| Compound | Functional | Remark | Result |
|---|---|---|---|
| rhombohedral LaAlO₃(0001)/Li₂O(111) interface | r2SCAN+rVV10 | - | work of separation 0.83 J/m²; shortest distance across 1.85 Å; interface dipole 0.62 eV |
| Sb₂Te₂Se(0001)/As₂Te₃(001) interface | r2SCAN+rVV10 | - | work of separation 0.30 J/m²; shortest distance across 3.40 Å; interface dipole -0.18 eV |
| I4/mmm Pt2Si(100) on F-43m CdSe(100) | r2SCAN+rVV10 | this method failed a lab check: work of separation | work of separation 1.43 J/m² |
| I4/mmm WSi2(001) on I-4 Ni3P(110) | r2SCAN+rVV10 | - | work of separation 3.20 J/m²; shortest distance across 2.18 Å; contact potential -0.26 eV |
| CaSe(100)/Cu₂CdSiSe₄(010) interface | r2SCAN+rVV10 | - | work of separation 0.37 J/m²; shortest distance across 2.41 Å; interface dipole -0.57 eV |
| Nb₃Al₂C(100)/fcc Co(100) interface | r2SCAN+rVV10 | - | work of separation 3.98 J/m²; shortest distance across 1.94 Å; contact potential -0.29 eV |
| GdScO₃(100)/SrTiO₃(110) interface | r2SCAN+rVV10 | - | work of separation 2.88 J/m²; shortest distance across 1.98 Å; interface dipole -0.27 eV |
| RuO₂(101)/TaVO₅(100) interface | r2SCAN+rVV10 | this method failed a lab check: work of separation | work of separation 0.43 J/m² |